1. first transition state in the aqueous cleavage of the Si-Si bond of SiH2(SiH3)-SiH3 (a cluster model of silicon) by OH⁻ with N(CH3)4⁺, 3 further explicit waters, etchant at 1 mol/L, its parts already together, associative path; at this point: Si-O forms: ωB97M-V/SMD//B3LYP-D4 bond order (Wiberg) of the Si–Si linkage to the departing fragment 0.99, intrinsic atomic orbital (IAO) charge on the Si center 0.29 e, leaving-silicon IAO charge 0.37 e, Wiberg bond index of the forming Si–O bond 0.19
2. single tungsten adatom on a pseudomorphic molybdenum monolayer on tungsten (110): transition-state theory on RPBE with r2SCAN+rVV10's prefactor (remark: not checked against measurements; the added element's arrangement is assumed) per-path rate constant for hopping in the lowest-barrier direction at 25 °C 1.3 s⁻¹, per-path rate constant for hopping in the lowest-barrier direction at 100 °C 350 s⁻¹, per-path rate constant for hopping in the lowest-barrier direction at 250 °C 200000 s⁻¹, per-path rate constant for hopping in the lowest-barrier direction at 400 °C 6.8e+06 s⁻¹
3. 5-fold site on the ScF$_3$(100) surface, reaction Sc(acac)* + F* + Sn(acac)2(g) → Sc(acac)2* + SnF(acac)(g) at a top Sc atom (originally bonded to 5 F), surface unit cell of 1.62 nm²: RPBE//r2SCAN+rVV10 (remark: not checked against measurements; a state may be metastable; crowded by its periodic images) reaction energy for uptake of the ligand 1.17 eV
4. α-cristobalite SiO2(101) with 4.9 single silanols per nm², band of the symmetric C-H stretch of CH3 bonded to C (one mode per cell) at the reacting site after the step O-H* + Ru(EtCp)(dmpd) → O-Ru(EtCp)* + Hdmpd (dmpd = 2,4-dimethylpentadienyl), 1.6 nm² cell: PBEsol (remark: the product may have lower forms) mean internuclear distance r of the bonds taking part in the stretch 1.103 Å
5. gas-phase dissociative electron attachment e⁻ + Zr(NEtMe)3 → Zr(NEtMe)2⁻ + NEtMe: B2GP-PLYP-D3(BJ)//ωB97X-D3(BJ) (remark: not checked against measurements; spin-contaminated) thermochemical reaction threshold ΔE(0 K) 3.66 eV
6. [Ru(NH$_3$)(OH)(H$_2$O)$_4$]²⁺(aq), geometry: octahedral, multiplicity: 2: ωB97M-V/SMD//B3LYP-D4 with no outer waters IAO charge on Ru 1.32 e, intrinsic atomic orbital charge on the ammonia ligand 0.33 e, average H2O ligand charge (IAO) 0.20 e, sum of IAO atomic charges over the OH ligand -0.45 e, maximum hydrogen IAO charge 0.445 e, spin density condensed to the ruthenium atom 0.85
7. ligand exchange [Ni(H$_2$O)$_6$]²⁺ + C$_2$H$_6$O$_7$P$_2$²⁻ ⇄ [Ni(C$_2$H$_6$O$_7$P$_2$)(H$_2$O)$_4$]⁰ + 2 H$_2$O in aqueous medium, ligand, in any protonation state: 1-hydroxyethane-1,1-diphosphonate: PBE0-D3(BJ)/SMD//B3LYP-D4 with no outer waters (remark: the same calculation in ωB97M-V/SMD missed its lab check; the method's mean absolute error on like measurements is 8.8 log units) log10 of the association constant at 25 °C 16.2
8. aqueous cleavage of the Si-H bond of SiH(SiH3)2-H (a cluster model of silicon) by HF with H3O⁺, 3 more waters included explicitly, 1 mol dm⁻³ etchant with its components already associated, proceeds directly with no adduct: r2SCAN-D4/SMD//B3LYP-D4 (remark: this method missed its lab check) ΔG(separated reactants → reactant complex) at 25 °C 31.4 kJ/mol, Gibbs energy of activation Δ‡G from separated reactants (silicon–fluorine bond formation, silicon–hydrogen bond cleavage and 3 hydrogen transfers, T = 25 °C) 91.4 kJ/mol, Gibbs free energy of the product complex relative to the separated reactants at 25 °C -22.9 kJ/mol
9. gas-phase reaction [MoCl4]2 → 2 MoCl4: a collision-limit estimate on ωB97M(2)//PBE0-D3(BJ) (remark: not checked against measurements; a ground state's spin is unsure) log10 of an upper bound on the high-pressure rate constant in s⁻¹ at 200 °C 11.7, log10 of an upper bound on the high-pressure rate constant in s⁻¹ at 300 °C 12.8
10. a-InGaZnO (In:Ga:Zn = 1:1:4), In atom (with a share of the trapped electrons; neighbours O at 2.10, 2.20, 2.30 and 2.42 Å; nearest metal Zn at 2.58 Å; 3.84 Å from the defect) at interstitial H (charge -1; as a hydroxyl; nearest metals Zn at 2.4 Å, Zn at 2.5 Å, Ga at 2.5 Å, Ga at 2.8 Å and In at 3.2 Å): LAK on r2SCAN geometries (remark: such values missed their lab check, which had only other elements; a learned potential made the glass; it may ionize in a larger cell; metals trap two of the electrons, and in HSE06 such forms are almost never as stable as charge +1; includes a lasting rearrangement of the glass) ¹¹⁵In nuclear quadrupole coupling constant (C_Q) -290 MHz, η$_Q$ 0.27
11. the reaction Si(CH3)2(OH)* → Si(CH3)2* + OH* on Mo(110): harmonic transition-state theory on optB88-vdW//rev-vdW-DF2 (remark: the same calculation in rev-vdW-DF2 missed its lab check on barriers) base-10 logarithm of the forward reaction rate constant in s⁻¹ at 200 °C 8.6, base-10 logarithm of the forward reaction rate constant in s⁻¹ at 300 °C 9.5, base-10 logarithm of the forward reaction rate constant in s⁻¹ at 400 °C 10.1, log10 of the reverse rate constant in s⁻¹ at 300 °C, per site at unit coverages 7.5
12. clean AlAs(001)-β2(2×4), reaction 2 As (top layer) → As2(g) + a dimer vacancy (desorption of a group V dimer) at the two atoms of one dimer (bare As and bare As), the dimer is a top one, 2.57 nm² cell: rev-vdW-DF2//r2SCAN+rVV10 (remark: not checked against measurements; for the first to leave a perfect terrace) overall reaction energy, products separated 3.74 eV